Computed values

- Ga3Ge2 in C2/m, no. 12: DFT-r2SCAN density 5.59 g/cm³, energy above competing phases 51 meV/atom, cohesive energy 3.20 eV/atom, states at Fermi level 0.16 per eV per atom
- W3SiN5 in P312, no. 149: DFT-r2SCAN density 11.42 g/cm³, energy above competing phases 8 meV/atom, cohesive energy 6.57 eV/atom, states at Fermi level 0.03 per eV per atom
- BaSnS3 in Pnma, no. 62: r2SCAN+rVV10 density 4.79 g/cm³, energy above competing phases -18 meV/atom, cohesive energy 4.36 eV/atom [experiment: BaSnS3 (monoclinic): density = 4.14 g/cm³ (experimental)]
- InRhVO6 in P42nm: DFT-r2SCAN density 6.16 g/cm³, energy above competing phases 166 meV/atom, cohesive energy 4.96 eV/atom, states at Fermi level 0.15 per eV per atom